{"formula": "α-cristobalite SiO2(101) surface with 4.9 single silanol groups per nm²", "case": "band of the rock of CH3 bonded to C (2 modes per cell) at the reacting site after the step O-H* + Ru(EtCp)(dmpd) → O-Ru(EtCp)* + Hdmpd (dmpd = 2,4-dimethylpentadienyl), 1.6 nm² cell", "xc": "r2SCAN+rVV10", "remark": "the product may have lower forms", "contribution of the assigned motion to the band [%]": 40}
{"formula": "Si(001)-(2×1):H surface (termination intact outside the sites involved)", "case": "band of the wag of SiH2 bonded to two Si (mixed with the bend of SiH bonded to Cl and two Si; one mode per cell) at the reacting site before the step Cl* + H* → HCl(g) (with one atom from each of two neighbouring top atoms that aren't dimerised (SiH-Cl and SiH-H); each site atom also has an outer H), 2.4 nm² cell", "xc": "r2SCAN+rVV10", "contribution of the assigned motion to the band [%]": 64}
{"formula": "hydroxylated α-Al2O3(0001), with 15.3 bridging OH per nm²", "case": "band of the antisymmetric Al-O stretch of OH bonded to two Al (mixed with the skeletal bend at Al bonded to six O; bend of OH bonded to two Al; one mode per cell) at the reacting site after the step O-H* + O-HfCl3* → (O)2HfCl2* + HCl (earlier: HfCl4 binds at O-H and loses Cl as HCl), 1.4 nm² cell", "xc": "r2SCAN+rVV10", "remark": "the product may have lower forms; less sure, as it couples to atoms that were held", "contribution of the assigned motion to the band [%]": 27}
{"formula": "a-HfO2 (6.7 F/nm²)", "case": "band of the Hf-F stretch of F bonded to two Hf (mixed with the skeletal bend at Hf bonded to four F and three O; 2 modes per cell), 1.2 nm² cell", "xc": "r2SCAN+rVV10", "remark": "one small patch, and a learned potential made the glass; less sure, as it couples to atoms that were held", "contribution of the assigned motion to the band [%]": 53}